| Formula | Space group | Method | Energy of formation [eV/atom] | observed |
|---|---|---|---|---|
| TiPdCuAu | I-4m2, #119 | r2SCAN | -0.4 | - |
| Zr2Ni2AlSb | I-42d | r2SCAN | -0.8 | - |
| WN | P6_3mc, #186 | HSE06 | -0.2 | WN (phase not stated): formation enthalpy -24 kJ/mol |
| In5P2AsSb2 | R3m, #160 | r2SCAN | -0.3 | - |